- AuSn2Bi [R-3m], (11-20) surface, 4.2 Å thick film: r2SCAN mean distance to the nearest neighbour 2.807 Å, distance between the film's outermost nuclei 3.339 Å, shortest distance between two atoms 2.748 Å
- Sr2MgZnBi4 [I-4m2], (100) surface, 4.5 Å film: r2SCAN mean distance to the nearest neighbour 2.990 Å, distance between the film's outermost nuclei 6.728 Å, shortest distance between two atoms 2.735 Å
- AuSnBi [F-43m], (110) surface, 7.2 Å film: r2SCAN mean distance to the nearest neighbour 2.857 Å, distance between the film's outermost nuclei 5.001 Å, shortest distance between two atoms 2.767 Å
- Fe2CoNi2 [R-3m], (0001) surface, 10.1 Å thick film: r2SCAN mean distance to the nearest neighbour 2.461 Å, distance between the film's outermost nuclei 8.099 Å, shortest distance between two atoms 2.449 Å
- calcium magnesium dioxide, film, in (010) orientation,, thickness ~9 Å, Cu replacing the outermost Mg atoms: PBEsol mean distance to the nearest neighbour 2.157 Å, height between the outermost atoms 6.981 Å, distance from a replaced site to the nearest atom of the rest of the film 2.101 Å
- Ta2Co3Au2 [R-3m], (0001) surface, 19.9 Å thick film: r2SCAN mean distance to the nearest neighbour 2.502 Å, distance between the film's outermost nuclei 18.61 Å, shortest distance between two atoms 2.399 Å
- HfGeO4 [Cmmm], (010) surface, 13.3 Å film: r2SCAN mean distance to the nearest neighbour 1.917 Å, distance between the film's outermost nuclei 12.62 Å, shortest distance between two atoms 1.835 Å
- SrAuBiSe3 [P21/m], (110) surface, 10.8 Å film: r2SCAN mean distance to the nearest neighbour 2.749 Å, distance between the film's outermost nuclei 10.63 Å, shortest distance between two atoms 2.515 Å
- FeRh5Ga4 [P4/mmm], (110) surface, 4.2 Å film: r2SCAN mean distance to the nearest neighbour 2.557 Å, distance between the film's outermost nuclei 2.333 Å, shortest distance between two atoms 2.499 Å
- Ti3B3N [Cmcm], (001) surface, 6.0 Å thick film: r2SCAN mean distance to the nearest neighbour 1.925 Å, distance between the film's outermost nuclei 4.656 Å, shortest distance between two atoms 1.704 Å
- Li2ZnSi [P63/mmc], (0001) surface, 16.3 Å thick film: r2SCAN mean distance to the nearest neighbour 2.558 Å, distance between the film's outermost nuclei 14.91 Å, shortest distance between two atoms 2.417 Å
- Yb5Si3 [P63/mcm], (10-11) surface, 11.9 Å thick film: r2SCAN mean distance to the nearest neighbour 2.842 Å, distance between the film's outermost nuclei 11.00 Å, shortest distance between two atoms 2.600 Å